First-principles data

| crystal | space group | functional | result |
|---|---|---|---|
| Hg3 S2 Se2 Zn1 | Pmm2, no. 25 | TPSS | computed E$_{gap}$ 0.00 eV |
| ordered Hf$_{0.5}$Ti$_{0.5}$N | P4/mmm, no. 123 | r2SCAN | DOS within ~0.2 eV of E$_F$ 0.376 states/eV per atom; mean Fermi velocity ⟨v$_F$⟩ 7.910 10⁵ m/s |